formula  symmetry  functional  minimum optical phonon frequency ω_min at the Γ point (imaginary modes negative) [cm^-1]
MgFe2  No. 194  PET-OMat-S (machine-learned potential)  111.1
Hf5C4N  No. 12  PBEsol  128.3
In3Ga3STe5  No. 8  rVV10  34.68
V4GaGe  No. 123  PBEsol  135.8
Y2PdCuAl4  Amm2  PET-OMAD-S (machine-learned potential)  108.0
Zn2Al7  No. 162  MACE-MPA-0 (machine-learned potential)  83.41
In2Al3P2As3  No. 5  PET-OMAD-S (machine-learned potential)  68.65
Ag2SiS3  No. 36  PBEsol  30.59
In2AlPSb2  No. 119  PBEsol  46.75
CoPt2Cu  No. 123  EAM (force field)  79.32
Pt2AgCu4  No. 160  EAM (force field)  27.91
MnPd3Al4  No. 123  MACE-MPA-0 (machine-learned potential)  69.14